According to r2SCAN+rVV10, BeAsBr (Cmcm) has an electron effective mass of 0.27 electron masses. According to r2SCAN+SOC, Cs3Lu2Cl9 (R-3c) has a r2SCAN gap with the coupling of 5.59 eV. According to r2SCAN meta-GGA, YPdB4 (I4/mmm) has a mean interband ε2 from 800 to 2500 nm of 31. At the r2SCAN meta-GGA level, Sc2Co5InB2 (P4/mbm) shows an electrons per atom (filled shells, Sc 3d) of 1.9, a band centre from the Fermi level (filled shells, Sc 3d) of -2.28 eV, an electrons per atom (filled shells, Co 3d) of 7.9, a band centre from the Fermi level (filled shells, Co 3d) of -1.91 eV, an electrons per atom (filled shells, In 5s) of 1.1 and a band centre from the Fermi level (filled shells, In 5s) of -6.58 eV. At the r2SCAN meta-GGA level, Ni5RhPt6 (Immm) shows a volume of 13.4 Å³ per atom. According to r2SCAN meta-GGA, Pd4CuAu4 (I4/mmm) has a formation energy of -0.10 eV per atom. According to r2SCAN meta-GGA, VNi6Si (P4/mmm) has a magnetic moment of 0.05 μB per atom. At the r2SCAN meta-GGA level, NaSb(CO3)(SO4) (P21) shows a quadrupole coupling size (Sb) of 536 MHz, a highest NQR line (Sb) of 157 MHz, a field gradient Vzz (C) of 2.55 ×10²¹ V/m², a field gradient's asymmetry (C) of 0.87, a field gradient Vzz (S) of -2.67 ×10²¹ V/m² and a field gradient's asymmetry (S) of 0.32. At the r2SCAN meta-GGA level, C15H8Br2N2 (P-1) shows a r2SCAN gap without the coupling of 2.49 eV. At the HSE06 hybrid DFT level, C15H16AlN3O (P-1) shows a computed least direct gap of 3.06 eV and a computed band gap with spin-orbit coupling of 3.02 eV. At the r2SCAN meta-GGA level, Cu2Au4GaSb (R-3m) shows a mean Bader basin volume (Cu) of 12.0 Å³, a mean Bader basin volume (Au) of 20.2 Å³, a mean Bader basin volume (Ga) of 11.8 Å³ and a mean Bader basin volume (Sb) of 21.3 Å³. According to r2SCAN+rVV10, Hg(AsF6)Br (P1) has an electron mass (along a) of 0.20 m_e, an electron mass (at 5° from c) of 0.96 m_e and an electron mass (at 5° from the normal to the ac plane) of 1.2 m_e. According to r2SCAN shifted to the HSE06 gap, RbHgRhF6 (P312) has an onset of direct absorption at 1 per μm of 3.66 eV, a computed onset above band gap of 0.12 eV, an onset of direct absorption at 10 per μm of 3.97 eV, a direct absorption at 589 nm of 0.00 per μm and an efficiency of an ideal solar cell 0.5 μm thick by direct absorption of 0.6 %. At the r2SCAN+SOC level, FrScS2 (R-3m) shows a valence spin splitting of 0.00 meV, a valence spin splitting coefficient α of 0.00 eV Å, a conduction spin splitting of 0.00 meV and a conduction spin splitting coefficient α of 0.00 eV Å. At the r2SCAN meta-GGA level, Ag3SnF8 (C222) shows a net spin moment (with spin-orbit coupling) of 0.97 μB per formula unit. According to r2SCAN+rVV10, K2TiP2 (Ibam) has a volume of 28.7 Å³ per atom.